DFT results

Crystal; Theory; Remark; Electron barrier [eV]; Hole barrier [eV]
I4/mcm Ta2Ni(101) deposited on Fm-3m ZrO2(110); r2SCAN+rVV10 with HSE06 band edges; this method failed a lab check: a barrier's change between two metals on one substrate; 0.784; 4.21